Calculations on the etch step (*Si)SiBr3 + HF(g) + H2O(g) → *SiH + H2O(g) + SiBr3F(g) (HF breaking the last Si-Si back bond, with H2O as the proton's relay) on Si(111) capped by a monolayer of H, one on each topmost Si (1.15 nm² supercell) with ωB97M-V//r2SCAN+rVV10 (remark: not checked against measurements) yield a coadsorption energy of the two molecules before reaction (negative = bound) of -0.71 eV, a ΔE_rxn (separated reactants → separated products) of -0.85 eV, a reaction energy before product desorption, relative to the separated reactants of -1.33 eV and a combined desorption energy of the two gas-phase products of 0.48 eV.

With rev-vdW-DF2//r2SCAN+rVV10, we obtain for the etch step (*O)Si(CH3)3 + HF(g) + NH3(g) → *OH + NH3(g) + SiF(CH3)3(g) (HF breaking the last Si-O back bond, with NH3 as the proton's relay) on single-silanol-terminated (101) surface of α-cristobalite SiO₂ with a hydroxyl density of 4.9 nm⁻² (cell area 1.63 nm²) (remark: not checked against measurements) a coadsorption energy E_coads of both reactant molecules (negative = bound) of -1.56 eV and a rxn energy (sep. reactants → sep. products, best site found) of -0.13 eV.

Calculations on the etch step (*N)2(*NH)Si(NH2) + HF(g) + NH3(g) → (*N)(*NH)SiF(NH2) + *NH + NH3(g) (HF breaking the Si-N back bond (to *N), with NH3 as the proton's relay) on NH₂/NH-terminated β-Si₃N₄(0001) (6.0 and 6.0 nm⁻², respectively) (1.50 nm² supercell) with ωB97M-V//r2SCAN+rVV10 (remark: not checked against measurements) yield a coadsorption energy of the two molecules before reaction (negative = bound) of -1.07 eV.

Calculations on the etch step (*Ge)2(*GeH)GeF + HF(g) + H2O(g) → (*Ge)2GeF2 + *GeH2 + H2O(g) (HF breaking the Ge-Ge dimer bond, with H2O as the proton's relay) on germanium (100) surface in the 2×1 reconstruction with one hydrogen atom at each end of every dimer (cell area 1.28 nm²) with RPBE//r2SCAN+rVV10 (remark: not checked against measurements) yield a coadsorption energy E_coads of both reactant molecules (negative = bound) of -0.40 eV, a ΔE (separated reactants → separated products) of -0.17 eV, an energy of the adsorbed products relative to the separated reactants of -0.16 eV and a desorption energy of the gas-phase product of 0.00 eV.